Calculated properties

the second transition state in the aqueous cleavage of the Si-N bond of Si(NHSiH3)2(OH)-NHSiH3 (a cluster model of silicon nitride) by HO2⁻ (keeping its O-O bond), 3 further explicit waters, etchant at 1 mol/L, associative path; at this point: H transfer by B3LYP-D4/C-PCM => Si-N bond distance (bond to the leaving group) 1.742 angstrom, imag. freq. (abs. value) 867 1/cm
gaseous MoCpCl(CO)2, name: dicarbonylchloro(cyclopentadienyl)molybdenum by binary-encounter-Bethe (BEB) theory on G0W0 levels//ωB97X-D3(BJ) (remark: not checked against measurements; a ground state's spin is unsure) => total electron-impact ionization cross section Q_ion(8 eV) 0.117 Å², total electron-impact ionization cross section Q_ion(10 eV) 0.794 Å², total electron-impact ionization cross section Q_ion(12 eV) 2.12 Å², total electron-impact ionization cross section Q_ion(15 eV) 4.86 Å², total electron-impact ionization cross section Q_ion(20 eV) 10.5 Å², total electron-impact ionization cross section Q_ion(30 eV) 18.7 Å²
diffusion of the pair of substitutional S and a vacancy on Si sites along the (103)[010] symmetric tilt grain boundary in C11b WSi2 by RPBE (remark: not checked against measurements) => energy barrier to migration along [010] 1.69 eV, energy barrier to migration along [-301] 1.94 eV, minimum migration barrier over directions, relative to the bulk value 0.52 eV, migration barrier in the easiest direction minus the bulk's, plus the segregation energy -0.53 eV
otherwise clean InAs(110), reaction Ga(CH3)2* → GaCH3* + CH3* (decomposition of an adsorbed fragment; the group's CH3 moves to a surface In atom that is bonded to its site, and its Ga atom bonds to a surface As atom that is two bonds from its site) at two bonded surface atoms (In-CH3 and As-Ga(CH3)2), 1.57 nm² cell by transition-state theory on RPBE//r2SCAN+rVV10 (remark: r2SCAN+rVV10 missed its lab check on barriers) => decadic logarithm of the kinetic constant for passing over the barrier, k in s⁻¹, at 400 °C 6.8, decadic logarithm of the kinetic constant for passing over the barrier, k in s⁻¹, at 550 °C 7.9, decadic logarithm of the kinetic constant for passing over the barrier, k in s⁻¹, at 700 °C 8.7
cubic Al2Sc (Fd-3m), unsupported nanowire of diameter 0.62 nm with its axis along [110], made, 9-atom Al6Sc3 repeat unit by r²SCAN => fraction of bulk bonds broken in the ideal cut (bond cutoff 3.76 Å) 47 %, undercoordinated atom fraction (as cut, before relaxation) 100 %
amorphous SiO2 with 4.1 OH per nm², band of the torsion of CH3 bonded to N (mixed with the antisymmetric Hf-N stretch of N bonded to two C and Hf; rock of CH3 bonded to N; one mode per cell) at the reacting site before the step O-H* + O-Hf(C5H5)(NMe2)2* → (O)2Hf(C5H5)(NMe2)* + HNMe2 (earlier: HfCp(NMe2)3 binds at O-H and loses NMe2 as HNMe2), 1.5 nm² cell by r2SCAN+rVV10 (remark: not checked against measurements; one small patch, and a learned potential made the glass) => integrated IR absorption intensity per cell, polarised along the surface normal 1.4 km/mol
free-standing ZrO2 slab (parent phase: antipolar orthorhombic Pbca, orientation: (001), cation layers: 6), bare surfaces, (hkl) referred to 10.1 × 5.3 × 5.1 Å, 1 Ge-for-Zr substitution per 53 Å² cell, dopants in the outermost cation layer by r2SCAN+rVV10 (remark: not checked against measurements) => reaction energy for Ge doping that consumes rutile GeO2 and yields monoclinic ZrO2 0.021 eV per Ge, change in vacuum-level offset upon doping (face nearer the dopants minus far face) 0.29 eV
V_O–2H complex near the o-Hf0.5Zr0.5O2(100)/a-SiO2 interface, offset 1.8 Å from interface no. 1 toward the interior of the orthorhombic Hf0.5Zr0.5O2 by r²SCAN (remark: one site in one model; the passivant doesn't stay bonded at the defect; the defect moves or rebonds away from this site; the same calculation in HSE06 missed its lab check) => position of the +4/0 level above the valence-band top of orthorhombic Hf0.5Zr0.5O2 2.74 eV
CH3 adsorbed on the (0001) surface of ruthenium precovered with 0.6 p-cymene per nm², 1.59 nm² cell, cymene: p-cymene by RPBE//rev-vdW-DF2 (remark: the same calculation in rev-vdW-DF2 missed its lab check on clean surfaces) => binding energy to the surface (negative if bound) -1.62 eV
amorphous In-Ga-Zn oxide (In:Ga:Zn = 1:1:4), Zn atom (neighbours O at 1.91, 1.93 and 2.00 Å; H at 1.75 Å; nearest metal Zn at 2.82 Å; 1.75 Å from the defect) at an O vacancy holding one H (charge -1; as H on metal; the missing O was bonded to 1 In and 3 Zn; nearest metals Zn at 1.7 Å, Zn at 1.9 Å, Zn at 2.0 Å, In at 2.4 Å and Zn at 3.6 Å) by LAK on r2SCAN geometries (remark: such values missed their lab check; a learned potential made the glass; it may ionize in a larger cell; metals trap two of the electrons, and in HSE06 such forms are almost never as stable as charge +1; includes a lasting rearrangement of the glass) => ⁶⁷Zn NQCC (C_Q) -25.9 MHz, EFG tensor asymmetry 0.66
a-In–Ga–Zn–O with cation ratio In:Ga:Zn = 5:1:6, nearest metal to an H on metal at an O vacancy holding one H (charge +1) by LAK on r2SCAN geometries (remark: such values missed their lab check; a learned potential made the glass) => ⁷¹Ga QCC magnitude (C_Q), avg. of 6 sites where the metal is Ga 16.3 MHz, smallest absolute ⁷¹Ga NQCC (C_Q) across 6 sites where that atom is Ga 13.4 MHz, upper end of the range of unsigned ⁷¹Ga quadrupole couplings C_Q at 6 such gallium sites 20.2 MHz, standard deviation (1σ) of the magnitude of the ⁷¹Ga quadrupolar coupling constant C_Q over 6 sites where that atom is Ga 2.6 MHz
SiH4 adsorbed on Si-terminated PtSi(011) (axes b < a < c) precovered with 10.1 F per nm², 1.58 nm² cell by r2SCAN+rVV10//rev-vdW-DF2 (remark: the same calculation in rev-vdW-DF2 missed its lab check on clean surfaces; the surface itself rearranges; the layer rearranges into a lower form than its reference; an adsorbed state may be short-lived; it may split as it lands; the layer has a lower arrangement that the search missed; may include a further rebuilding of the surface) => binding energy to the surface (negative if bound) -0.15 eV, shift in adsorption energy vs. the clean surface (positive if weaker) 0.09 eV
gas-phase reaction MoH2Cp2 + Si(NH2)4 → MoH(NHSi(NH2)3)Cp2 + H2, second reactant: a molecular model of an amino group; surface modeled: silicon nitride by ωB97M-V//ωB97X-D3(BJ) (remark: not checked against measurements) => activation enthalpy at 298 K relative to the separated reactants on the singlet surface 283.2 kJ mol⁻¹
Ag substituting for Zr in amorphous ZrB2, mean of the per-site values by PBEsol on r2SCAN geometries (remark: not checked against measurements; a learned potential made the glass; some hops differ from the host atom's; some hops end in hardly any well; sites were chosen for an easy hop of the host's atom) => vacancy-assisted diffusion activation energy measured from the Zr self-diffusion value (difference of migration barriers, less the binding to the vacancy) -1.26 eV
tmeda adsorbed on Co/Si-terminated CoSi2(110), tmeda: tetramethylethylenediamine by rev-vdW-DF2 (remark: this method missed its lab check) => binding energy to the surface (negative if bound) -1.50 eV, reaction energy to form it from the gases CH4, NH3 and H2 4.25 eV
SiH3SiH2 adsorbed on a silicon-terminated NbSi2(10-12) slab precovered with 9.1 chlorine atoms per nm², A = 1.53 nm² by optB88-vdW//rev-vdW-DF2 (remark: the same calculation in rev-vdW-DF2 missed its lab check on clean surfaces; the surface itself rearranges; the layer rearranges into a higher form than its reference, and a lower one may exist; an adsorbed state may be short-lived; the layer has a lower arrangement that the search missed; the search may have missed a lower arrangement of the layer; may include a further rebuilding of the surface; the clean surface was searched harder than the layer) => shift in adsorption energy vs. the clean surface (positive if weaker) 1.14 eV
the reaction MoHCp(CO)3* → MoH(cyclo[CCHCHCHCH])(CO)3* + H* on Mo(110) precovered with 11.4 O per nm², 1.75 nm² cell by RPBE//rev-vdW-DF2 (remark: a bond is so stretched that an adsorbate may be little more than its pieces; it may split as it lands; the layer has a lower arrangement that the search missed; the barrier may be far too high, as the path may not begin at the reactant's lowest pose) => reaction barrier measured from the adsorbed reactant 2.57 eV
the gas-phase protolysis Ta(OH)Cl4 + H2O → Ta(OH)2Cl3 + HCl by transition-state theory with Eckart tunneling on CCSD(T)//ωB97X-D3(BJ) (remark: the same calculation in ωB97M-V missed its lab check on rates; its basis overbinds saddles with such heavy atoms, so the barrier is probably too low) => decadic logarithm of the reaction rate constant in cm³ per molecule per second at 100 °C in the high-pressure limit -14.4, decadic logarithm of the reaction rate constant in cm³ per molecule per second at 200 °C in the high-pressure limit -14.2, decadic logarithm of the reaction rate constant in cm³ per molecule per second at 300 °C in the high-pressure limit -14.1, decadic logarithm of the reaction rate constant in cm³ per molecule per second at 400 °C in the high-pressure limit -13.9
MeOH adsorbed on GaAs(100)-(2×2), ending in As-S pairs, intact molecule, surface coverage 0.78 nm^-2 by HSE06-D3//r2SCAN+rVV10 (remark: not checked against measurements) => ΔE_ads (negative means binding) -0.55 eV
Ga dangling bond back-bonded to three N atoms near the interface of SiO2 on the polar faces of Al0.25Ga0.75N, 0.6 Å into the Al0.25Ga0.75N from interface 1, the metal face, (0001), of Al0.25Ga0.75N against SiO2, total charge 0, reaction: among the atoms of Ga-H + NH3, a step that breaks Ga-H, Ga-O and N-H and forms Al-N, Al-H, Ga-O and H-H by r2SCAN + transition-state theory with a kT/h prefactor (remark: one path at one site in one model; a more direct path may be much lower; the H2 is bound to the site; not checked against measurements) => log10 of the ZPE-corrected forward rate constant in s⁻¹ at 125 °C -9.8, log10 of the ZPE-corrected forward rate constant in s⁻¹ at 400 °C -0.3, zero-point-corrected log10 of the reverse reaction rate in s⁻¹ at 125 °C 3.3, zero-point-corrected log10 of the reverse reaction rate in s⁻¹ at 400 °C 7.5
reaction Rh(EtCp)(chd)* + O* → Rh(cyclo[CH2CHCHCHCHCH])(EtCp)* + OH* on Rh(111) precovered with 7.6 O per nm², 1.57 nm² cell, chd: 1,3-cyclohexadiene by r2SCAN+rVV10//rev-vdW-DF2 (remark: the same calculation in rev-vdW-DF2 missed its lab check on clean surfaces' barriers; the energy of spin polarization is rev-vdW-DF2's; the layer rearranges into a lower form than its reference; includes a transfer of charge that depends on the cell, and is probably overstated; the layer has a lower arrangement that the search missed; the search may have missed a lower arrangement of the layer; the slab's lower magnetic state isn't used) => reaction barrier referenced to the separately adsorbed reactants 0.66 eV
Ge(111) slab with a single H atom adsorbed on every top-layer atom, band of the rock of CH3 bonded to Si (the highest in wavenumber of 3 such; 3 modes per cell) at the reacting site after the step Ge-H* + SiMe3(NMe2) → Ge-SiMe3* + HNMe2, simulation cell of 1.2 nm² by rev-vdW-DF2 (remark: not checked against measurements; the product may have lower forms) => integrated IR absorption intensity per cell, polarised along the surface normal 70 km/mol
hydroxylated monoclinic HfO2(-111), with 2.3 terminal OH and 2.3 bridging OH per nm², surface Hf atom (bonded to 6 O, and to N of the adsorbate; 1.5 Å below the adsorbate-free surface's top heavy atom; one of 2 alike) beside intact adsorbed SiH2(NEt2)2, coverage 0.57 per nm² by r2SCAN ΔSCF on r2SCAN+rVV10 geometries (remark: its lab check passed, but had no case like this; less sure for a transition metal in a compound) => ΔBE(Hf 4f7/2) vs. the substrate peak 0.02 eV, Hf 4f7/2 core-level shift excluding final-state screening, relative to the same line of the substrate 0.00 eV, ΔBE_final(Hf 4f7/2) vs. substrate peak 0.02 eV
aluminum nitride, Y–vacancy complex (Y(Al)–v(N)), charge -1, spin 1, about Cs symmetry, nucleus: Al with 3 N at 1.90 to 1.95 Å, 2.85 Å from the atom with the most spin by r2SCAN on HSE06 geometries (remark: the ground state is unsure; the isotropic part lacks core polarization) => isotropic component of the aluminum-27 hyperfine interaction 140 MHz, b(²⁷Al) = (A_∥ − A_iso)/2 9.59 MHz
tetragonal copper dialuminide (I4/mcm), vacancy-mediated migration of vanadium, on the Al sublattice, in a pair with one Al vacancy by r²SCAN => Q_B(V, TS) from Bader charge analysis 0.64 e, V magnetic moment at the saddle point 2.41 Bohr magnetons, defect relaxation volume in the saddle-point configuration -1.3 Å^3, d_min(V-Cu) at the TS 2.66 angstrom, d_min(V-Al) at the TS 2.67 angstrom
gas-phase protolysis Ru(CH3)Cp(CO)2 + HI → Ru(CH3)I(CO)2 + CpH by transition-state theory with Eckart tunneling on r2SCAN-D4//ωB97X-D3(BJ) (remark: the same calculation in ωB97M-V missed its lab check on rates) => decadic logarithm of the reaction rate constant in cm³ per molecule per second at 100 °C in the high-pressure limit -27.7, decadic logarithm of the reaction rate constant in cm³ per molecule per second at 200 °C in the high-pressure limit -24.8, decadic logarithm of the reaction rate constant in cm³ per molecule per second at 300 °C in the high-pressure limit -22.8, decadic logarithm of the reaction rate constant in cm³ per molecule per second at 400 °C in the high-pressure limit -21.4
cubic scandium trialuminide (Pm-3m), P randomly substituted for Al, c = 5.8/100 per lattice site, or 8% relative to Al sites only by r2SCAN on PBEsol geometries => approximate percentage of the projected density of states at E_F on Sc atoms 63 %, approximate percentage of the projected density of states at E_F on Al atoms 32 %, approximate percentage of the projected density of states at E_F on P atoms 6 %
the gas-phase silylation TaH3Cp2 + SiH4 → TaH3(SiH3)Cp + CpH by PW6B95-D3(BJ)//ωB97X-D3(BJ) (remark: not checked against measurements; the saddle lies below the separated products) => activation enthalpy at 298 K relative to the separated reactants on the singlet surface 191.3 kJ mol⁻¹
C (Fd-3m), Au on C's site, net spin 3 μB at charge 0 and 2 μB at charge -1 by DD-r2SCAN (remark: such values missed their lab check) => emission FWHM at 0 K for hole capture in charge state -1 0.19 eV
transfer of one hydrogen atom from Co(CH2CHCH2)(CO)3* to the surface, leaving Co(CH2CHCH)(CO)3*, on CoSi(100) (Co/Si-terminated, 5.1 preadsorbed CH3/nm²), A = 1.56 nm² by RPBE//rev-vdW-DF2 (remark: the reactant is unbound in this method, so this means little) => reaction barrier measured from the adsorbed reactant 0.66 eV
a-In–Ga–Zn–O with cation ratio In:Ga:Zn = 1:4:1, H atom (nearest O at 0.966 and 2.48 Å; its O has Ga at 1.94 Å (which has 6 O), In at 2.28 Å (6 O)) at an O vacancy with one H 3.0 Å away (charge 0; as a hydroxyl; the missing O was bonded to 1 In and 2 Ga; the metals nearest to the vacant site are Ga at 1.4 Å, In at 1.7 Å, Ga at 1.7 Å, Ga at 3.3 Å and Ga at 3.4 Å) by LAK on r2SCAN geometries (remark: not checked against measurements; a learned potential made the glass; it may ionize in a larger cell) => isotropic hyperfine coupling a_iso(¹H) -0.1 MHz, principal value of A(¹H) with the smallest magnitude -0.6 MHz, intermediate-magnitude principal value of the ¹H hyperfine tensor -1.6 MHz, largest-magnitude eigenvalue of the ¹H hyperfine matrix 1.8 MHz
interstitial H near the interface of amorphous SiO2 on β-Ga2O3(-201), 1.5 Å into the amorphous SiO2 from interface 2, bonded to 1 O at charge +1, bonded to 1 Ga at charge -1 by r²SCAN (remark: one site in one model; one charge is only metastable; the H stays a proton, with its electrons on the stack's own atoms; the same calculation in HSE06 missed its lab check) => ε(+1/0) − E_VBM(β-Ga2O3) 3.57 eV